Computed values

the PrCuSb2 (100) surface in #129 (6.5-Å-thick slab) was studied in DFT-PBEsol, where its work function equals 4.01 eV.
Within DFT (LDA), the YScAs (100) surface in #129 (6.1-Å-thick slab) is found to have a work function of 3.57 eV.
the PtCu3 (111) surface in #221 (10.6-Å-thick slab) was studied in DFT (LDA), where its work function equals 5.39 eV.
The (100) surface of Zr4TiIn3 in I4/mmm (6.5 Å film) was studied in DFT-r2SCAN, where its work function equals 3.82 eV.
Within DFT (LDA), the PtNi2B (010) surface in #63 (8.3-Å-thick slab) is found to have a work function of 5.33 eV.
A (110) film of Ti3WIr2 (about 9 Å thick ({110} on the underlying cubic axes), with Co for the outermost Ir) was studied in DFT-PBEsol, where its work function equals 4.34 eV.
A (11-20) film of PdSnSe2 (≈8-Å-thick layer with the outermost Sn substituted by Ge, indices in the ordered crystal's lattice basis) was studied in DFT-PBEsol, where its work function equals 4.76 eV.
the AgCu4Al2 (100) surface in #139 (4.5-Å-thick slab) was studied in DFT-r2SCAN, where its work function equals 4.19 eV.